Computed values

Compound; Space group; Case; Theory; Remark; Result
amorphous InGaZnO4 of low density (5.53 g/cm³); -; "Ga atom (bonded to 4 O; 3.36 Å from the defect) at an O vacancy (charge 0; the missing O was bonded to 2 In and 2 Ga; nearest metals Ga at 1.8 Å, In at 1.9 Å, Ga at 2.4 Å, In at 2.6 Å and Ga at 3.4 Å)"; LAK on r2SCAN geometries; "such values missed their lab check; a learned potential made the glass"; nuclear quadrupole coupling constant C_Q of ⁷¹Ga -19.1 MHz
cubic Al₂Pt; Fm-3m; sulfur trapped by the aluminum vacancy; r2SCAN+rVV10 on rescaled r2SCAN geometries; "not checked against measurements; the lowest interstitial has a host atom off its site, which may take a high barrier to reach; in the undisturbed crystal it would dissolve less, bind to vacancies much more strongly and perhaps move faster"; "common logarithm of the vacancy content per matrix atom that puts half of the S in S–vacancy complexes at 100 °C -9.5; common logarithm of the vacancy content per matrix atom that puts half of the S in S–vacancy complexes at 400 °C -5.1; common logarithm of the vacancy content per matrix atom that puts half of the S in S–vacancy complexes at 800 °C -3.1"
wurtzite AlN; P63mc; Sb on N's site, charge +2, spin 1, about Cs symmetry, nucleus: Al with 3 N at 1.85 to 1.86 Å and 1 Sb at 2.44 Å, 2.44 Å from the atom with the most spin; PBEsol on HSE06 geometries; -; "²⁷Al quadrupolar coupling constant 10.6 MHz; local spin population from Voronoi analysis 0.038 electrons"
non-crystalline Ga-Zn oxide of metal composition Ga:Zn = 1:1; -; "Zn atom (bonded to 3 O; to 4 O without the defect; 2.19 Å from the defect) at an O vacancy (charge +2; the missing O was bonded to 1 Ga and 3 Zn; nearest metals Ga at 2.1 Å, Zn at 2.2 Å, Zn at 2.3 Å, Zn at 2.4 Å and Zn at 3.7 Å)"; r2SCAN; "not checked against measurements; a learned potential made the glass; without the cell's charged background, about 0.2 eV higher per unit of positive charge; with the core hole its sign may differ"; "initial-state Zn 1s core-level shift (CLS) from the mean Zn binding energy in the defect-free film 1.24 eV; initial-state Zn 1s core-level shift (CLS) from the same atom's binding energy in the pristine structure 1.26 eV"
O vacancy capturing one H in amorphous In-Sn-O (In:Sn = 5:1); -; per-site values, averaged; r2SCAN; "a learned potential made the glass; not checked against measurements"; "reaction energy (eV/H) for vacancy filling from gaseous H₂, empty q = 0, filled q = +1, Fermi level pinned at the CBM, negative = favorable -1.02 eV; reaction energy (eV/H) for vacancy filling from gaseous H₂, empty q = +2, filled q = +1, Fermi level pinned at the CBM, negative = favorable 0.50 eV"
single O atom inserted into amorphous TiB₂; -; in one cell, at the highest saddle of the easiest endless path, with nearby atoms B 1.45, Ti 1.95, Ti 2.06, Ti 2.43 Å away; r2SCAN; a learned potential made the glass; "Bader atomic charge q(O) -1.46 e; estimated partial volume per O atom 11.5 Å³; largest displacement magnitude among host atoms (on B) 0.63 Å"
single Cl atom inserted into amorphous Ru₇₂B₂₈; -; one cell, maximum saddle on the easiest long-range path, surrounding Ru at 2.16, 2.16, 2.19, 2.67 Å, zero-point energy excluded; RPBE on rescaled r2SCAN geometries; "not checked against measurements; one hop may have a higher saddle; for H in metallic glasses such barriers are mostly above the measured ones; a learned potential made the glass"; energy barrier to permeation per permeating atom measured from gas-phase Cl₂ 4.72 eV
initially bare Au(100), after adsorbing 0.7 H per nm²; -; removal of one surface atom as Au(g), 1.34 nm² cell; RPBE//r2SCAN+rVV10; "not checked against measurements; an upper bound"; removal energy of the most easily removed site found, with surface species providing any ligands 2.90 eV
the reaction Al(CH3CH(CH2)CH3)2(acac)* → Al(CH3CH(CH2)CH3)2* + acac* on Al/Ru-terminated RuAl(110); -; acac: acetylacetonate; rev-vdW-DF2; this method puts whole depositions too far uphill; ΔE of reaction with adsorbates at infinite separation 0.26 eV
cubic AlOs; Pm-3m; Ga diffusion by exchange with a vacancy, on the Al sublattice, in a pair with one Al vacancy; RPBE on r2SCAN geometries; "not checked against measurements; an upper bound; activation energies built on it missed their lab check"; "activation energy for migration in three dimensions 3.60 eV; highest transition-state energy among the impurity hops, referenced to the ground-state impurity–vacancy complex 3.07 eV"
monoclinic HfO2; P21/c; Al on Hf's site next to Si on Hf's site, charge 0, spin 1/2, about C1 symmetry, nucleus: Si with 4 O at 1.64 to 1.66 Å, part of the defect, 2.87 Å from the atom with the most spin; r2SCAN on HSE06 geometries; a lower, rearranged state exists; local spin population from Voronoi analysis -0.006 electrons
transition state of the gas-phase protolysis MoH(NH2)Cp2 + NH3 → Mo(NH2)2Cp2 + H2; -; along the singlet reaction coordinate; ωB97X-D3(BJ); -; "incipient H–H bond length 0.99 Å; forming-bond H-H bond order (Mayer) 0.48"
amorphous Ga-Zn oxide (Ga:Zn = 2:1); -; "Ga atom (bonded to 4 O; 3.69 Å from the defect) at interstitial H (charge -1; as H on metal; nearest metals Ga at 1.6 Å, Zn at 1.8 Å, Ga at 2.9 Å, Ga at 3.2 Å and Zn at 3.2 Å)"; r2SCAN; "not checked against measurements; a learned potential made the glass; usually not the lowest form at this charge; without the cell's charged background, about 0.2 eV higher per unit of positive charge; with the core hole its sign may differ"; "initial-state Ga 1s core-level shift (CLS) from the mean Ga binding energy in the defect-free film -0.41 eV; initial-state Ga 1s core-level shift (CLS) from the same atom's binding energy in the pristine structure -0.30 eV"
wurtzite ZnO; P63mc; interstitial Ni, charge +2, 2 unpaired electrons; HSE06 (partly with r2SCAN force constants) + T-matrix; "not checked against measurements; the defect's scattering is probably a little low; a charged defect's resonance can depend on the cell's size; leaves out scattering by the defect's spin or reorientation"; frequency of the lowest phonon-scattering resonance, sharp or broad, determined from scattering phase shifts 2.3 THz
near-interface nitrogen interstitial in SiO₂/Si(001) model 2; -; d = 1.3 Å into Si from interface 1, 3-fold Si coordination for q = +1, 3-fold for q = -1; HSE06; "one site in one model; a metastable level; includes a wider rearrangement of the stack; the defect moves or rebonds away from this site; this method missed its lab check"; "ε(0/-1) − E_VBM, a-SiO₂ 4.57 eV; (0/-1) charge transition level below the CBM of amorphous SiO₂ 2.90 eV"
perovskite BaTiO₃ with 1 Mg and 2 Nb both substituting for Ti per 8 formula units; -; most stable configuration found, cell and ions fully relaxed, Cm symmetry; DD-PBE0 on r2SCAN+rVV10 geometries; not checked against measurements; calculated bandgap energy 3.73 eV
single Cl atom inserted into amorphous Ta₅₀Si₂₀N₃₀; -; no ZPVE, mean of per-cell values; RPBE on rescaled r2SCAN geometries; "not checked against measurements; a site's energy may be too low, if the glass itself settled; a most stable site has a host atom moved to another place, and a lower one may have been missed; the glass itself settled at a site, which makes this unsure; a learned potential made the glass"; solution energy E_s per dissolved atom at the energetically preferred site, from Cl₂ gas 0.46 eV
non-crystalline Ga-Zn oxide of metal composition Ga:Zn = 5:1; -; "O atom (neighbours Ga at 1.88 Å (which has 4 O), Ga at 1.90 Å (5 O), Ga at 1.91 Å (4 O); 2.16 Å from the defect) at an O vacancy (charge +2; the missing O was bonded to 2 Ga and 1 Zn; nearest metals Ga at 2.1 Å, Ga at 2.5 Å, Zn at 2.6 Å, Ga at 2.9 Å and Ga at 3.3 Å), smeared by 1 eV, energy axis anchored to the peak position measured for ZnO"; LAK with a full core hole on r2SCAN geometries; "not checked against measurements; a learned potential made the glass; includes a lasting rearrangement of the glass"; "O K-edge absorption cross section at the 1st of 2 peaks 1.42 Mb; O K-edge XAS peak cross-section (peak 2 of 2) 0.95 Mb"
first transition state in the aqueous cleavage of the Ge-Ge bond of Ge(OH)3-GeH3 (a cluster model of germanium) by NH2O⁻; -; "3 further explicit waters, etchant at 1 mol/L, associative path; at this point: Ge-O forms"; ωB97M-V/SMD//B3LYP-D4; -; "Ge(central)–Ge(leaving) Wiberg index 0.91; intrinsic atomic orbital (IAO) charge on the Ge center 1.33 e; IAO charge q(Ge) of the leaving atom 0.25 e; forming-bond Ge–O Wiberg index 0.10"
non-crystalline In-Zn oxide of metal composition In:Zn = 1:5; -; "O atom (bonded to 3 Zn; to 4 Zn without the defect; 2.99 Å from the defect) at an O vacancy holding one H (charge -1; as H on metal; the missing O was bonded to 4 Zn; nearest metals Zn at 1.9 Å, Zn at 1.9 Å, Zn at 2.0 Å, Zn at 2.5 Å and In at 3.0 Å)"; r2SCAN; "not checked against measurements; a learned potential made the glass; it may ionize in a larger cell; metals trap two of the electrons, and in HSE06 such forms are almost never as stable as charge +1; without the cell's charged background, about 0.2 eV higher per unit of positive charge; with the core hole its sign may differ"; "initial-state O 1s core-level shift (CLS) from the mean O binding energy in the defect-free film -0.23 eV; initial-state O 1s core-level shift (CLS) from the same atom's binding energy in the pristine structure -0.30 eV"
Rh; Fm-3m; randomly placed V atoms on Rh sites, 2.9 per 100 lattice sites; PBEsol; -; "calculated density 12.5 g/cc; volume change relative to the perfect crystal with the same number of lattice sites (uncertainty at least 0.5 percentage points) -0.1 %"
cubic InP; F-43m; Ni_In at the In core of the 30° Shockley partial dislocation, Burgers vector 1/6⟨112⟩, line along ⟨110⟩, glide plane (111), core structure: glide set, with its core atoms paired along the line, one defect per 16.7 Å of line; HSE06 on r2SCAN geometries; not checked against measurements; "stable q (core site, E_F 65% of the way from VBM to CBM) 0.00 e; stable q (bulk site, E_F 65% of the way from VBM to CBM) -1 e; charge transition level ε(0/-1) in the bulk, relative to the VBM 0.23 eV"
one-monolayer-thick SnS nanosheet adopting the SnS structure type; -; at +4% strain along the zigzag axis with the other axis held, in a form that is relaxed from a start with the two planes slid opposite ways, and the metals close together between the chalcogens, on the polar form's lattice; r2SCAN; not checked against measurements; E_tot w.r.t. the polar form 307.22 meV per 4-atom cell
N-adsorbed Ru(10-10) (θ = 1.1 N/nm², initially adsorbate-free surface); -; reaction 1/2 N2(g) → N(surface), periodic surface cell, 0.92 nm² in area; rev-vdW-DF2//r2SCAN+rVV10; "r2SCAN+rVV10 missed its lab check; r2SCAN+rVV10's magnetism here may be an artefact"; average reaction energy from zero to this coverage -0.75 eV
non-crystalline In-Zn oxide of metal composition In:Zn = 5:1; -; "O atom (bonded to 4 In; 3.62 Å from the defect) at interstitial H (charge -1; as H on metal; nearest metals Zn at 1.8 Å, In at 2.0 Å, In at 3.3 Å, In at 3.3 Å and In at 3.4 Å)"; LAK on r2SCAN geometries; "such values missed their lab check; a learned potential made the glass; usually not the lowest form at this charge"; C_Q (e²qQ/h) of ¹⁷O 2.86 MHz
3.1 O per nm² adsorbed on Ge(100)-(2×1) with both atoms of every dimer singly capped by H; -; periodic surface cell, 1.28 nm² in area; r2SCAN+rVV10; a rebuilt layer, which a real surface needn't reach; number of back bonds broken in the simulation cell 1
In-Ga-Zn oxide (amorphous, 1:2:1 metal atomic ratio); -; "O atom (neighbours Ga at 1.83 Å (which has 4 O), Ga at 1.85 Å (5 O), Zn at 1.97 Å (4 O), Ga at 2.31 Å (4 O); 3.03 Å from the defect) at an O vacancy (charge 0; the missing O was bonded to 1 In and 2 Ga; nearest metals Ga at 1.5 Å, Ga at 1.6 Å, In at 2.3 Å, Zn at 2.9 Å and Zn at 2.9 Å), smeared by 1 eV, energy axis anchored to the peak position measured for ZnO"; LAK with a full core hole on r2SCAN geometries; "such values missed their lab check; a learned potential made the glass"; "onset energy of the oxygen K-edge NEXAFS spectrum at the 0.25 Mb level 533.03 eV; centre of gravity of the oxygen K-edge X-ray absorption spectrum over 528–548 eV 539.27 eV; O K-edge XAS peak position (only peak) 536.4 eV"
uncoated GaN(10-10) substrate; -; ordered monolayer of the carboxylic acid C13H26O2 (R-COOH → RCOO* + H*, R = dodecyl, H* on a surface anion), grafting density 4.06 molecules/nm², 2 per simulation cell; optB88-vdW on rev-vdW-DF2 geometries; not checked against measurements; grafting energy per molecule from the vapour onto the ungrafted surface (favourable when negative) -4.49 eV
non-crystalline In-Ga oxide of metal composition In:Ga = 2:1; -; "Ga atom (bonded to 4 O; 2.45 Å from the defect) at interstitial H (charge -1; as a hydroxyl; nearest metals Ga at 2.3 Å, Ga at 2.4 Å, In at 2.6 Å, In at 2.8 Å and Ga at 3.0 Å)"; r2SCAN; "such values missed their lab check; a learned potential made the glass; it may ionize in a larger cell; metals trap two of the electrons, and in HSE06 such forms are almost never as stable as charge +1; includes a lasting rearrangement of the glass"; "nuclear quadrupole coupling constant C_Q of ⁷¹Ga -14.5 MHz; electric-field-gradient (EFG) asymmetry η 0.64"
non-crystalline Al₂SiO₅; -; one Kr atom, at one cell's bottleneck, in a ring of 3 Al, 3 Si and 6 O atoms, centred 2.19 Å from the nearest atom of the undisturbed glass, closest contact Kr to O 2.56 Å, at the transition state; r2SCAN+rVV10; "a learned potential made the glass; bonds of the glass change"; "net atomic charge on Kr (Bader) -0.01 e; displacement of the most displaced atom of the amorphous host 1.00 Å; strain energy of the glass network 1.27 eV; residual E_strain (gas removed) 0.28 eV"
zinc blende ZnO with Li on 16.7% of the cation sites and Sc on 16.7% of the cation sites; -; stress-free, one quasi-random Zn32Li8Sc8O48 cell; r2SCAN+rVV10; -; crystal volume per cation-sublattice site 23.65 Å³
ZrBr₄* + SiCl₃* → ZrBr₃* + SiBrCl₃* on Si-terminated ZrSi₂(021), indexed in the c < a < b setting; -; -; harmonic transition-state theory on RPBE//rev-vdW-DF2; "close to its periodic image, so may depend on the cell's size; only an estimate, as no saddle converged; further bonds break past the saddle"; "200 °C forward rate constant per site at unit coverages, log10(k/s⁻¹) -4.6; 300 °C forward rate constant per site at unit coverages, log10(k/s⁻¹) -1.6; 400 °C forward rate constant per site at unit coverages, log10(k/s⁻¹) 0.5; log10 of the reverse reaction rate per site in s⁻¹ at unit coverages and 300 °C 2.6"